First-principles data

Q: What does r²SCAN shifted to the HSE06 gap + spin-orbit coupling give for Tl3PbCl5 (space group No. 76)?
A: The refractive index at long wavelengths is 2.22, the electronic permittivity is 4.91, the refractive index at 589 nm is 2.33, the birefringence at long wavelengths is 0.014, the birefringence at 589 nm is 0.020 and the Abbe number is 14.

Task: estimate the r²SCAN shifted to the HSE06 gap result for Li2CeSe3 (space group C2/m).
Answer: refractive index at long wavelengths 2.72, electronic permittivity 7.38, refractive index at 589 nm 3.90, birefringence at long wavelengths 0.121, birefringence at 589 nm 0.463 and onset of direct absorption at 1 per μm 1.97 eV

Task: estimate the r²SCAN+U shifted to the HSE06 gap result for MgFeTiO4 (space group No. 76).
Answer: refractive index at long wavelengths 2.09, electronic permittivity 4.36, refractive index at 589 nm 2.20, birefringence at long wavelengths 0.006, birefringence at 589 nm 0.009 and onset of direct absorption at 1 per μm 2.47 eV

Task: estimate the r²SCAN+U+rVV10 shifted to the HSE06 gap result for Rb2MoBr6 (space group Fm-3m).
Answer: refractive index at long wavelengths 2.08, electronic permittivity 4.32, refractive index at 589 nm 1.94, onset of direct absorption at 1 per μm 1.67 eV, computed onset above band gap 0.64 eV and onset of direct absorption at 10 per μm 1.85 eV

Task: estimate the r²SCAN+rVV10 shifted to the HSE06 gap result for Cs2PuBr4F2 (space group No. 12).
Answer: refractive index at long wavelengths 1.77, electronic permittivity 3.12, refractive index at 589 nm 1.82, birefringence at long wavelengths 0.140, birefringence at 589 nm 0.188 and onset of direct absorption at 1 per μm 2.57 eV

Q: What does r²SCAN+U shifted to the HSE06 gap give for HgMnF6 (space group No. 148)?
A: The refractive index at long wavelengths is 1.74, the electronic permittivity is 3.03, the refractive index at 589 nm is 1.78, the birefringence at long wavelengths is 0.019, the birefringence at 589 nm is 0.022 and the Abbe number is 26.

Task: estimate the r²SCAN+rVV10 shifted to the HSE06 gap result for C4H12Cl4FeP (space group No. 186).
Answer: refractive index at long wavelengths 1.64, electronic permittivity 2.70, refractive index at 589 nm 1.67, birefringence at long wavelengths 0.003, birefringence at 589 nm 0.004 and Abbe number 27

Task: estimate the r²SCAN shifted to the HSE06 gap + spin-orbit coupling result for KLi2Bi3S6 (space group No. 12).
Answer: refractive index at long wavelengths 2.95, electronic permittivity 8.73, refractive index at 589 nm 3.60, birefringence at long wavelengths 0.309, birefringence at 589 nm 0.702 and onset of direct absorption at 1 per μm 1.72 eV